Task: estimate the DFT (PBEsol) result for Li2PtP (space group R3m).
Answer: ρel-ph (T = 300 K, lowest-resistivity direction) 13.20 μΩ-cm, resistivity anisotropy ρ_max/ρ_min 19.35, ρph(77 K) from Ziman's resistivity formula 3.34 μΩ-cm, phonon-limited TCR at 300 K 0.367 % per K, electron momentum relaxation time at 300 K (Drude model) 7.4 fs and unscreened plasma energy ħω_p calculated with the PBEsol functional 5.86 eV

Q: What does DFT (PBEsol) give for RhSn (space group P213)?
A: The ρel-ph (T = 300 K, lowest-resistivity direction) is 47.77 μΩ-cm, the resistivity anisotropy ρ_max/ρ_min is 1.00, the ρph(77 K) from Ziman's resistivity formula is 8.22 μΩ-cm, the phonon-limited TCR at 300 K is 0.35 % per K, the electron momentum relaxation time at 300 K (Drude model) is 29.5 fs and the unscreened plasma energy ħω_p calculated with the PBEsol functional is 1.86 eV.

Task: estimate the DFT (PBEsol) result for PtInSn (space group F-43m).
Answer: ρel-ph (T = 300 K, lowest-resistivity direction) 7.80 μΩ-cm, resistivity anisotropy ρ_max/ρ_min 1.00, ρph(77 K) from Ziman's resistivity formula 1.51 μΩ-cm, phonon-limited TCR at 300 K 0.35 % per K, electron momentum relaxation time at 300 K (Drude model) 14.2 fs and unscreened plasma energy ħω_p calculated with the PBEsol functional 6.63 eV

Task: estimate the DFT (PBEsol) result for ZrNbGaC (space group P-6m2).
Answer: ρel-ph (T = 300 K, lowest-resistivity direction) 39.85 μΩ-cm, resistivity anisotropy ρ_max/ρ_min 1.48, ρph(77 K) from Ziman's resistivity formula 7.33 μΩ-cm, phonon-limited TCR at 300 K 0.37 % per K, electron momentum relaxation time at 300 K (Drude model) 11.6 fs and unscreened plasma energy ħω_p calculated with the PBEsol functional 3.07 eV

Q: What does DFT (PBEsol) give for BaIn4 (space group I4/mmm)?
A: The ρel-ph (T = 300 K, lowest-resistivity direction) is 21.86 μΩ-cm, the resistivity anisotropy ρ_max/ρ_min is 2.45, the ρph(77 K) from Ziman's resistivity formula is 6.19 μΩ-cm, the phonon-limited TCR at 300 K is 0.34 % per K, the electron momentum relaxation time at 300 K (Drude model) is 12.3 fs and the unscreened plasma energy ħω_p calculated with the PBEsol functional is 3.83 eV.

Task: estimate the DFT (PBEsol) result for Ni3Cd2S2 (space group R-3m).
Answer: ρel-ph (T = 300 K, lowest-resistivity direction) 12.40 μΩ-cm, resistivity anisotropy ρ_max/ρ_min 2.95, ρph(77 K) from Ziman's resistivity formula 2.58 μΩ-cm, phonon-limited TCR at 300 K 0.37 % per K, electron momentum relaxation time at 300 K (Drude model) 22.0 fs and unscreened plasma energy ħω_p calculated with the PBEsol functional 3.74 eV

Task: estimate the DFT (PBEsol) result for MgPdAg2 (space group P4/mmm).
Answer: ρel-ph (T = 300 K, lowest-resistivity direction) 3.22 μΩ-cm, resistivity anisotropy ρ_max/ρ_min 1.79, ρph(77 K) from Ziman's resistivity formula 0.66 μΩ-cm, phonon-limited TCR at 300 K 0.36 % per K, electron momentum relaxation time at 300 K (Drude model) 37.9 fs and unscreened plasma energy ħω_p calculated with the PBEsol functional 5.85 eV

Q: What does DFT (r2SCAN) give for CaPd3Tl2 (space group P6mm)?
A: The ρel-ph (T = 300 K, lowest-resistivity direction) is 3.88 μΩ-cm.

Q: What does DFT (PBEsol) give for BaZn2GeSi (space group I4mm)?
A: The ρel-ph (T = 300 K, lowest-resistivity direction) is 25.07 μΩ-cm, the resistivity anisotropy ρ_max/ρ_min is 1.58, the ρph(77 K) from Ziman's resistivity formula is 5.02 μΩ-cm, the phonon-limited TCR at 300 K is 0.36 % per K, the electron momentum relaxation time at 300 K (Drude model) is 12.4 fs and the unscreened plasma energy ħω_p calculated with the PBEsol functional is 3.71 eV.

Q: What does DFT (r2SCAN) give for Ba2Pd (space group R-3m)?
A: The ρel-ph (T = 300 K, lowest-resistivity direction) is 25.16 μΩ-cm, the resistivity anisotropy ρ_max/ρ_min is 1.19, the phonon contribution to the resistivity at 77 K (Ziman formula, r2SCAN meta-GGA) is 6.24 μΩ-cm, the phonon-limited temperature coefficient of resistivity α (r2SCAN, 300 K) is 0.338 % per K, the r2SCAN Drude scattering time τ at 300 K is 32.8 fs and the r2SCAN plasma frequency is 2.37 eV.

Q: What does DFT (PBEsol) give for HfNbN2 (space group P6_3/mmc)?
A: The ρel-ph (T = 300 K, lowest-resistivity direction) is 30.39 μΩ-cm, the resistivity anisotropy ρ_max/ρ_min is 1.98, the ρph(77 K) from Ziman's resistivity formula is 5.41 μΩ-cm, the phonon-limited TCR at 300 K is 0.42 % per K, the electron momentum relaxation time at 300 K (Drude model) is 3.7 fs and the unscreened plasma energy ħω_p calculated with the PBEsol functional is 5.39 eV.

Q: What does DFT (PBEsol) give for LuZrTcZn (space group P4mm)?
A: The ρel-ph (T = 300 K, lowest-resistivity direction) is 21.59 μΩ-cm, the resistivity anisotropy ρ_max/ρ_min is 1.11, the ρph(77 K) from Ziman's resistivity formula is 3.92 μΩ-cm, the phonon-limited TCR at 300 K is 0.35 % per K, the electron momentum relaxation time at 300 K (Drude model) is 9.7 fs and the unscreened plasma energy ħω_p calculated with the PBEsol functional is 4.74 eV.

Q: What does DFT (PBEsol) give for Heusler Cu2HfAl?
A: The ρel-ph (T = 300 K, lowest-resistivity direction) is 13.37 μΩ-cm, the resistivity anisotropy ρ_max/ρ_min is 1.00, the ρph(77 K) from Ziman's resistivity formula is 2.53 μΩ-cm, the phonon-limited TCR at 300 K is 0.35 % per K, the electron momentum relaxation time at 300 K (Drude model) is 11.3 fs and the unscreened plasma energy ħω_p calculated with the PBEsol functional is 5.70 eV.

Q: What does DFT (PBEsol) give for RbKCu4Si2 (space group P-6m2)?
A: The ρel-ph (T = 300 K, lowest-resistivity direction) is 12.70 μΩ-cm, the resistivity anisotropy ρ_max/ρ_min is 190.42, the ρph(77 K) from Ziman's resistivity formula is 3.65 μΩ-cm, the phonon-limited TCR at 300 K is 0.35 % per K, the electron momentum relaxation time at 300 K (Drude model) is 9.9 fs and the unscreened plasma energy ħω_p calculated with the PBEsol functional is 5.11 eV.

Task: estimate the DFT (PBEsol) result for NiAs-type PdSb.
Answer: ρel-ph (T = 300 K, lowest-resistivity direction) 13.70 μΩ-cm, resistivity anisotropy ρ_max/ρ_min 1.15, ρph(77 K) from Ziman's resistivity formula 3.03 μΩ-cm, phonon-limited TCR at 300 K 0.34 % per K, electron momentum relaxation time at 300 K (Drude model) 7.5 fs and unscreened plasma energy ħω_p calculated with the PBEsol functional 6.77 eV

Task: estimate the DFT (r2SCAN) result for ThSnPo (space group I4/mmm).
Answer: ρel-ph (T = 300 K, lowest-resistivity direction) 20.87 μΩ-cm

Task: estimate the DFT (PBEsol) result for Sc2NiZn (space group Fm-3m).
Answer: ρel-ph (T = 300 K, lowest-resistivity direction) 28.30 μΩ-cm, resistivity anisotropy ρ_max/ρ_min 1.00 and electrical resistivity of a square nanowire 8 nm wide at 300 K 38.6 μΩ-cm

Q: What does DFT (PBEsol) give for NiAs-type TiAs (space group P6_3/mmc)?
A: The ρel-ph (T = 300 K, lowest-resistivity direction) is 24.83 μΩ-cm, the resistivity anisotropy ρ_max/ρ_min is 2.02, the ρph(77 K) from Ziman's resistivity formula is 4.89 μΩ-cm, the phonon-limited TCR at 300 K is 0.38 % per K, the electron momentum relaxation time at 300 K (Drude model) is 11.1 fs and the unscreened plasma energy ħω_p calculated with the PBEsol functional is 3.43 eV.

Q: What does DFT (PBEsol) give for LaSiH (space group Cmcm)?
A: The ρel-ph (T = 300 K, lowest-resistivity direction) is 14.57 μΩ-cm, the resistivity anisotropy ρ_max/ρ_min is 2.51, the ρph(77 K) from Ziman's resistivity formula is 2.63 μΩ-cm, the phonon-limited TCR at 300 K is 0.43 % per K, the electron momentum relaxation time at 300 K (Drude model) is 24.8 fs and the unscreened plasma energy ħω_p calculated with the PBEsol functional is 2.96 eV.

Task: estimate the DFT (r2SCAN) result for RbYHg4 (space group P6/mmm).
Answer: ρel-ph (T = 300 K, lowest-resistivity direction) 50.74 μΩ-cm, resistivity anisotropy ρ_max/ρ_min 4.87, phonon contribution to the resistivity at 77 K (Ziman formula, r2SCAN meta-GGA) 16.12 μΩ-cm, phonon-limited temperature coefficient of resistivity α (r2SCAN, 300 K) 0.34 % per K, r2SCAN Drude scattering time τ at 300 K 6.9 fs and r2SCAN plasma frequency 3.21 eV

Task: estimate the DFT (r2SCAN) result for L10 PdZn.
Answer: ρel-ph (T = 300 K, lowest-resistivity direction) 2.70 μΩ-cm, resistivity anisotropy ρ_max/ρ_min 1.85, phonon contribution to the resistivity at 77 K (Ziman formula, r2SCAN meta-GGA) 0.71 μΩ-cm, phonon-limited temperature coefficient of resistivity α (r2SCAN, 300 K) 0.35 % per K, r2SCAN Drude scattering time τ at 300 K 22.8 fs and r2SCAN plasma frequency 7.43 eV

Task: estimate the DFT (PBEsol) result for CaCu2Zn3 (space group P6/mmm).
Answer: ρel-ph (T = 300 K, lowest-resistivity direction) 6.59 μΩ-cm, resistivity anisotropy ρ_max/ρ_min 1.65 and electrical resistivity of a square nanowire 8 nm wide at 300 K 12.9 μΩ-cm

Task: estimate the DFT (PBEsol) result for ordered La3In0.5Ga0.5 (space group P4/mmm).
Answer: ρel-ph (T = 300 K, lowest-resistivity direction) 125.39 μΩ-cm, resistivity anisotropy ρ_max/ρ_min 1.12, ρph(77 K) from Ziman's resistivity formula 31.15 μΩ-cm, phonon-limited TCR at 300 K 0.338 % per K, electron momentum relaxation time at 300 K (Drude model) 2.4 fs and unscreened plasma energy ħω_p calculated with the PBEsol functional 3.92 eV

Q: What does DFT (PBEsol) give for SrPdSi (space group P2_13)?
A: The ρel-ph (T = 300 K, lowest-resistivity direction) is 31.39 μΩ-cm, the resistivity anisotropy ρ_max/ρ_min is 1.00, the ρph(77 K) from Ziman's resistivity formula is 5.06 μΩ-cm, the phonon-limited TCR at 300 K is 0.37 % per K, the electron momentum relaxation time at 300 K (Drude model) is 25.2 fs and the unscreened plasma energy ħω_p calculated with the PBEsol functional is 2.49 eV.